Computed values

A Ga atom (bonded to 5 O; 3.76 Å from the defect) at an O vacancy (charge +2; the missing O was bonded to 3 Ga; nearest metals Ga at 1.9 Å, Ga at 2.2 Å, Ga at 2.6 Å, In at 2.8 Å and Ga at 3.1 Å) in non-crystalline In-Ga oxide of metal composition In:Ga = 1:2 was studied in LAK on r²SCAN geometries (remark: such values missed their lab check; a learned potential made the glass; includes a lasting rearrangement of the glass), where its quadrupole coupling C_Q of ⁷¹Ga equals -16.7 MHz.

La on Al's site next to Zr on Al's site in alpha-Al2O3 in R-3c (charge -1, spin 1, about C1 symmetry, nucleus: Zr with 6 O at 2.08 to 2.24 Å, part of the defect and with the most spin) was studied in r²SCAN on HSE06 geometries, where its net spin on the atom (in its Voronoi cell) equals 1.088 electrons.

An O atom (bonded to 2 In and 2 Ga; 3.05 Å from the defect) at an O vacancy with one H 2.9 Å away (charge -1; as H on metal; the missing O was bonded to 2 In and 2 Ga; the metals nearest to the vacant site are Zn at 0.9 Å, In at 2.2 Å, In at 2.4 Å, Ga at 2.6 Å and Zn at 3.4 Å) in amorphous mixed oxide of indium, gallium and zinc in the atomic proportions 2:3:1 was studied in HSE06 on r²SCAN geometries (remark: such values missed their lab check; a learned potential made the glass; metals trap two of the electrons, and in HSE06 such forms are almost never as stable as charge +1), where its quadrupole coupling C_Q of ¹⁷O equals 3.29 MHz.

The reaction Si-O + NH3 → Si-NH2 + H-O of one molecule with one Si-O bond in amorphous SiO2 of low density (at one 1.63 Å bond picked for a low transition state and for a low product, with the attacked Si bonded to 4 O, and the leaving O to 2 Si at an angle of 160° to the bond) was studied in PBE0-D3(BJ) on r²SCAN+rVV10 geometries (remark: barely checked against measurements; the glass is a bond-switching model; probably about 0.2 eV too low, to judge by coupled cluster on molecules), where its transition-state energy (relative to the free gas and the empty glass) equals 0.57 eV and its activation barrier (from the molecule's lowest state beside the bond) equals 1.42 eV.

Within HSE06 on r²SCAN geometries, a Zn atom (bonded to 4 O; 2.87 Å from the defect) at interstitial H (charge -1; as H on metal; nearest metals Zn at 1.5 Å, Zn at 1.8 Å, Zn at 1.9 Å, Zn at 2.9 Å and Zn at 3.4 Å) in amorphous mixed oxide of indium, gallium and zinc in the atomic proportions 2:1:3 (remark: such values missed their lab check; a learned potential made the glass; usually not the lowest form at this charge; includes a lasting rearrangement of the glass; the sign means little, as η is near 1) is found to have a quadrupole coupling C_Q of ⁶⁷Zn of -15.2 MHz.

interstitial-type F defect near the boundary of non-crystalline HfO$_{2}$ on non-crystalline InGaZn$_{4}$O$_{7}$ (z = 0.4 Å into a-InGaZn$_{4}$O$_{7}$ (z = 0 at interface 2), nearest bonded atoms 2 Hf at q = +1 and 1 Hf at q = -1) was studied in TASK (remark: one site in one model; a metastable level in HSE06; the glass itself may hold the carrier; includes a wider rearrangement of the stack; involves a charge at which the stack's own anions bond to each other; the defect moves or rebonds away from this site; not converged with the cell's size; the same calculation in HSE06 missed its lab check), where its transition level above valence band of amorphous InGaZn4O7 (+1/0) equals 1.39 eV.

Within TASK on r²SCAN geometries, heavily selenium-doped In$_{2}$O$_{3}$ (Ia-3) with 6.25% indium-site substitution (1.9×10²¹ cm⁻³) (dopants: neutral and periodic, site neighbors: 6 O, lattice: undoped r2SCAN, site symmetry: 1, SOC: off) (remark: not checked against measurements; another form is close in energy, and other methods may prefer it; one dopant per cell can't show mixed charge states) is found to have a number of free electrons per dopant of 1.

Within DFT (r2SCAN), a Zn atom (bonded to 4 O at 1.88 to 2.13 Å) in amorphous mixed oxide of indium, gallium and zinc in the atomic proportions 1:3:6 (quenched structure 6, no defects) (remark: such values missed their lab check; a learned potential made the glass) is found to have a quadrupole coupling C_Q of ⁶⁷Zn of 31.5 MHz and a field-gradient asymmetry η of 0.70.

Within RPBE on r²SCAN geometries, an extra Pt atom in amorphous Ta36Si14N50 (relaxed from the largest voids, mean over sites) (remark: not checked against measurements; a learned potential made the glass; the glass settled further at some sites; an estimate, as the glass settled further at some sites) is found to have a solution energy (against bulk Pt) of 0.50 eV.

the reaction Ru(cymene)(chd)* → Ru(chd)* + cymene* on Ru(0001) precovered with 5.0 O per nm² (1.59 nm² cell, chd: 1,3-cyclohexadiene, cymene: p-cymene) was studied in RPBE//rev-vdW-DF2 (remark: DFT didn't follow the whole path; the reactant is unbound in this method, so this means little), where its activation barrier from the adsorbed reactant equals 1.99 eV.

Within HSE06 on r²SCAN+rVV10 geometries, polar orthorhombic (Pca21) HfO2 with Er on 6.25% of the cation sites and compensating vacancies on 1.56% of the O sites (clamped to the polar phase's (001) plane at 0% biaxial strain, in its own lowest orientation, one quasi-random Hf30Er2O63 cell) (remark: not checked against measurements; 4f levels left out) is found to have a calculated band gap (counting any defect levels) of 4.93 eV.

Within BEEF-vdW on rescaled rev-vdW-DF2 geometries, subsurface interstitial N under the Al-terminated Al3Ti(110) surface (the most weakly bound atom of an adsorbed layer of 10.0 N atoms/nm² (7 per cell), with the others left on the surface, most stable site up to 2.15 Å deep) (remark: the same calculation in rev-vdW-DF2 missed its lab check on pure metals; the layer reconstructs the surface, and other reconstructions may be lower; a whole plane shifted sideways, so it may depend on the slab's size; metastable, as a structure with a displaced host atom lies lower; reference state: metastable, as a structure with a displaced host atom lies over 1 eV lower) is found to have an energy relative to N on the surface of -0.83 eV.

an O vacancy holding one H in amorphous In-Sn oxide (In:Sn = 1:1) was studied in DFT (r2SCAN) (remark: a learned potential made the glass; not checked against measurements), where its standard deviation over sites of the lowest single-hop barrier (charge +1, from H on metal to a hydroxyl) equals 0.19 eV.

Diffusion of interstitial phosphorus in cubic Ni$_{3}$Al in Pm-3m, cubic (via kick-out of Ni by P, p(P2) = 1 bar, assuming the dilute limit and no compound formation) was studied in PBEsol + harmonic transition-state theory on rescaled r²SCAN geometries and vibrations (remark: not checked against measurements; run without spin, though r2SCAN would give the crystal moments; beyond the dilute limit, so only a formal value), where its log10 of the permeability in atoms/(m s) (100 °C) equals 6.3, its log10 of the permeability in atoms/(m s) (400 °C) equals 11.4 and its log10 of the permeability in atoms/(m s) (800 °C) equals 13.8.

Within RPBE on rescaled r²SCAN geometries, (111) cleavage with As replacing Si atoms at the fracture plane in cubic CoSi$_{2}$ in Fm-3m, cubic (fluorite (C1) structure, 2.05 As atoms/nm², i.e. 1 per 4 primitive cells of the cleavage plane, no net charge in the cell, fracture between atomic planes separated by 1.53 Å, both surfaces terminated by Si) (remark: not checked against measurements) is found to have a change in the rigid work of separation per As atom (from the pure crystal's) of -1.36 eV, a peak traction (in rigid separation, estimated at r2SCAN's peak opening) of 22.2 GPa and a relative change in the peak traction (from the pure crystal's, estimated at r2SCAN's peak opening) of -11.9 %.

the reaction Al(CH3)2ClF* → Al(CH3)2F* + Cl* on Al/Ru-terminated RuAl(110) was studied in harmonic transition-state theory on RPBE//rev-vdW-DF2 (remark: an adsorbate has partly split), where its log10 of the forward rate constant in s⁻¹ (200 °C) equals 12.6, its log10 of the forward rate constant in s⁻¹ (300 °C) equals 12.6 and its log10 of the forward rate constant in s⁻¹ (400 °C) equals 12.6.

Within BEEF-vdW on rev-vdW-DF2 geometries, an ordered monolayer of the carboxylic acid C13H23F3O2 (R-COOH → RCOO* + H*, R = 12,12,12-trifluorododecyl, H* on a surface anion) on bare GaN(10-10) (4.06 molecules per nm², 2 per cell) (remark: not checked against measurements) is found to have a reaction energy per molecule (from the uncoated surface and the gas, negative if favourable) of -3.74 eV.

Within RPBE//r²SCAN+rVV10, the reaction Al(CH3)* + F* + CH4(g) → Al(CH3)2* + HF(g) at a top Al atom (originally bonded to 6 F) on six-coordinate site of α-AlF$_{3}$(01-12) (simulation cell with a 1.92 nm² cross-section parallel to the surface) (remark: not checked against measurements) is found to have a reaction energy of the ligand's uptake of 2.85 eV.

the reaction cyclo[CH2CHCHCHCHCH]* → C6H6* + H* on Si/Ti-terminated C54-TiSi2(131) (axes a < b < c) was studied in r²SCAN+rVV10//rev-vdW-DF2 (remark: the same calculation in rev-vdW-DF2 missed its lab check), where its activation barrier from the adsorbed reactant equals 0.84 eV.

the SiH$_{2}$I–I bond-breaking step SiH$_{2}$I$_{2}$* → SiH$_{2}$I* + I* on Si-terminated Mo$_{3}$Si(110) with 3.7 PF$_{3}$ nm⁻² preadsorbed (1.35 nm² of surface per periodic cell) was studied in RPBE//rev-vdW-DF2 (remark: the layer rearranges into a higher form than its reference, and a lower one may exist; only an estimate, as no saddle converged), where its reverse activation barrier from the separately adsorbed products equals 1.00 eV, its energy of the transition state relative to the gas-phase reactant equals 1.11 eV and its energy of the transition state less that on the clean surface, both relative to the gas equals 1.83 eV.

Within harmonic transition-state theory on RPBE//rev-vdW-DF2, the reaction Mo(PF3)6* → Mo(PF3)5* + PF3* on Si-terminated tetragonal MoSi2(112) precovered with 1.2 N(CH3)2 per nm² (1.65 nm² cell) (remark: may be too fast, as any rise to the separated fragments isn't counted) is found to have a log10 of the reaction probability per collision from the gas (300 °C, if the layer doesn't block it) of -21.9.

Within hybrid DFT (HSE06), an O vacancy near the interface of SiO2 on the polar faces of Al0.25Ga0.75N (1.8 Å into the amorphous SiO2 from interface 2, the N face, (000-1), of Al0.25Ga0.75N against SiO2, at a site bonded to 1 Ga + 1 Si) (remark: one site in one model; a metastable level; the defect moves or rebonds away from this site; not converged with the cell's size; this method missed its lab check) is found to have a transition level above valence band of amorphous SiO2 (+1/0) of 2.22 eV and a transition level below conduction band of amorphous SiO2 (+1/0) of 5.26 eV.

Within DFT (r2SCAN), the Mg$_\text{Ga}$–v$_\text{P}$ center in GaP (charge -2, atom: Mg with 3 P at 2.52 to 2.62 Å and 1 Ga at 2.87 Å, part of the defect) is found to have a Bader charge of Mg (ground state) of 1.54 e.

Within RPBE, interstitial O at the Σ5 (310)[001] symmetric tilt grain boundary in fcc Cu (0.20 nm² of boundary per O atom, tensile test along the boundary normal at T = 0 K, in-plane lattice constants held fixed, 40-site bicrystal, shortest in-plane dimension 3.6 Å, boundary separation 12 Å) (remark: not checked against measurements; usually a few % past an instability) is found to have an ideal tensile strength (the highest normal stress) of 8.6 GPa.